Calculated properties

At the PBEsol level, the (101) surface of Sr3Ga2O6 (I4/mmm) (3.8 Å film) shows a surface energy of 0.85 J/m2.

According to LDA, the (001) surface of Ta2Nb2Ru (I4/mmm) (16.3 Å film) (remark: doubtful: it includes the strain energy of another functional's geometry) has a surface energy of 3.53 J/m2.

According to r2SCAN, the Ir₂NiRu₃(112̄0) surface (P3m1) (film thickness 5.4 Å) has a surface energy of 3.30 J/m2.

At the PBEsol level, the (100) surface of In3BiSe (P21/m) (6.5 Å film) shows a surface energy of 0.32 J/m2.

According to BEEF-vdW, the Au₃MgZn₄(010) surface (C2/m) (film thickness 7.3 Å) (remark: doubtful: it includes the strain energy of another functional's geometry) has a surface energy of 0.98 J/m2.

According to LDA, the AgMgPtZr(110) surface (F4̄3m) (film thickness 7.0 Å) (remark: doubtful: it includes the strain energy of another functional's geometry) has a surface energy of 1.63 J/m2.

At the HSE06 level, the MgTe₂Zn(010) surface (Pna2₁) (film thickness 17.7 Å) shows a surface energy of 0.26 J/m2.

At the r2SCAN+D3(BJ)-ATM level, the AsScSe(001) surface (Pnma) (film thickness 9.0 Å) shows a surface energy of 0.85 J/m2.

At the SevenNet-l3i5 (machine-learned potential) level, the (010) surface of MgF2 (Pbcn) (8.3 Å film) shows a surface energy of 0.66 J/m2.

At the r2SCAN+rVV10 level, the (100) surface of FePdP (P4/nmm) (10.8 Å film) shows a surface energy of 1.55 J/m2.

According to HSEsol, the Ge₂Se₂SnTe(110) surface (Cmc2₁) (film thickness 5.7 Å) (remark: doubtful: it includes the strain energy of another functional's geometry) has a surface energy of 0.11 J/m2.

According to HSE06, the Ag₅AuZn₆(100) surface (C2/m) (film thickness 6.8 Å) (remark: doubtful: it includes the strain energy of another functional's geometry) has a surface energy of 0.85 J/m2.

At the PBEsol level, the C₂Ge₂Nb₃Ti(112̄0) surface (P3m1) (film thickness 6.3 Å) shows a surface energy of 2.54 J/m2.

According to HISS, the CoNiSi(001) surface (Pnma) (film thickness 7.0 Å) (remark: doubtful: it includes the strain energy of another functional's geometry) has a surface energy of 2.26 J/m2.

At the r2SCAN+SOC level, the (110) surface of TiNb2CN2 (I4/mmm) (8.7 Å film) (remark: doubtful: it includes the strain energy of another functional's geometry) shows a surface energy of 1.57 J/m2.

According to r2SCAN+SOC, the Nb₄PtTa₅(101) surface (P4/mmm) (film thickness 9.6 Å) (remark: doubtful: it includes the strain energy of another functional's geometry) has a surface energy of 2.71 J/m2.